- InGaSSe [P63mc], 2D sheet, 4-layer stack: RPBE+D3 (remark: doubtful) ionization potential 5.5 eV
- YCuCoP2(100) [I-4m2], 7.7-Å-thick slab: PBEsol work function 4.0 eV